First-principles data

[rMGGAC] tetragonal BeCdGe2As4 (I-4), +2% uniaxial strain along [001]: computed direct band gap = 1.357 eV
[DFT-LDA] Nb4Si3GeSe4 (I-42m): computed bandgap = 0.0 eV
[HSE06 hybrid DFT] tetragonal Pb6CdS7 (I4/mmm): computed direct band gap = 1.244 eV
[r2SCAN+D3(BJ)] HfSnSSe3 (P3m1), at 4 GPa: computed direct band gap = 1.549 eV
[r2SCAN meta-GGA] Ag3In (Pmm2) (remark: doubtful: the k-mesh, or the interpolation on it, may be too coarse): D(E) averaged from about 0.2 eV below to about 0.2 eV above E_F = 0.278 states/eV per atom
[HSE12] monoclinic Ti10CdIn (C2/m), -1% uniaxial strain along [100]: atomic volume = 18 Å3/atom
[WC] D022 VNi3, -0.8% uniaxial strain along [001]: D(E) averaged from about 0.2 eV below to about 0.2 eV above E_F = 0.658 states/eV per atom, avg. Fermi velocity v_F = 2.729 10⁵ m/s
[DFT (PBEsol)] trigonal CsKPbF6 (P3m1) (remark: doubtful: the cell and its end members may not have kept one structure): formation energy referenced to the P-3m1 phases of Cs2PbF6 and K2PbF6 = 11.64 meV atom⁻¹
[r2SCAN+rVV10] trigonal NbMoN (P31m): atomic volume = 13 Å3/atom
[HSE06+D3(BJ)] gamma-indium monoselenide, -2% biaxial strain in the (0001) plane: computed bandgap = 1.6 eV; vs expt.: unstrained InSe (rhombohedral, R3m): band gap 1.32 eV (indirect)
[DFT (PBEsol)] Hf2NbGa (P4/mmm): elastic tensor component C13 = 98.20 GPa, elastic tensor component C33 = 168.9 GPa, elastic tensor component C44 = 69.12 GPa, direction-averaged Drude plasma frequency = 4.749 eV, unscreened plasma energy in the basal plane = 5.411 eV, direction-averaged ρλ = 9.239 10⁻¹⁶ Ω m²
[MACE-MPA-0 (machine-learned potential)] BaPdTe2O6 (C2/c): modulus of rigidity (Hill average) = 17.63 GPa, VRH Young's modulus = 46.70 GPa, Poisson's ratio (Voigt–Reuss–Hill average) = 0.325, isotropic aggregate V_P = 3.596 km s⁻¹, transverse acoustic velocity v_T in polycrystalline form = 1.833 km s⁻¹, Debye temperature (elastic) = 229.8 K
[DFT (PBEsol)] trigonal CsSrBiBr6 (P312), -0.8% biaxial strain in the (11-20) plane: atomic volume = 43 Å3/atom
[r2SCAN meta-GGA] tetragonal NaAlSnS4 (I-4): formation energy from the elements = -1.0 eV atom⁻¹
[rSCAN] Pd (palladium), +1.2% uniaxial strain along [110]: D(E) averaged from about 0.2 eV below to about 0.2 eV above E_F = 2.161 states/eV per atom, avg. Fermi velocity v_F = 2.926 10⁵ m/s, direction-averaged Drude plasma frequency = 7.295 eV, direction-averaged ρλ = 4.448 10⁻¹⁶ Ω m², elastic strain energy = 0.744 meV atom⁻¹, stress along the uniaxial loading direction (positive for tension) = 1.231 GPa; vs expt.: unstrained Pd (Fm-3m): plasma energy 5.5 eV
[MACE-MPA-0 (machine-learned potential)] orthorhombic BaSi (barium monosilicide) (Cmcm) (remark: without LO-TO splitting): highest phonon wavenumber at q = 0 (without LO–TO splitting) = 289 1/cm
[B3PW91] trigonal SrMg2AsBi (P3m1), on the lattice of CaMg2AsBi: computed direct band gap = 1.785 eV
[DFT (PBEsol)] monoclinic YNi3ZnAl (P2/m): isotropic aggregate V_P = 5.677 km s⁻¹, transverse acoustic velocity v_T in polycrystalline form = 3.063 km s⁻¹, Debye temperature (elastic) = 419.4 K
[DFT (PBEsol)] MgCu2SiS4 (I-42m), +0.75% biaxial strain in the (001) plane (remark: without LO-TO splitting): highest phonon wavenumber at q = 0 (without LO–TO splitting) = 494 1/cm
[DFT (PBEsol)] Ti2GaN (R-3m): atomic volume = 13 Å3/atom
[r2SCAN meta-GGA] tetragonal SrNi2As2 (I4/mmm), +3% biaxial strain in the (100) plane: D(E) averaged from about 0.2 eV below to about 0.2 eV above E_F = 0.627 states/eV per atom, elastic strain energy = 13.62 meV atom⁻¹, mean in-plane stress (negative in compression) = 3.909 GPa
[DFT (PBEsol)] Cd4SSe3 (Pm), +1.6% biaxial strain in the (001) plane: softest optical mode frequency at q = 0 (negative if unstable) = 35.73 1/cm
[HSE06 hybrid DFT] tetragonal VP (vanadium phosphide) (I41md), on the lattice of WP: softest optical mode frequency at q = 0 (negative if unstable) = 191.6 1/cm
[DFT (PBEsol)] FeGa2Se4 (P-42m) (remark: not the ground state): atomic volume = 23 Å3/atom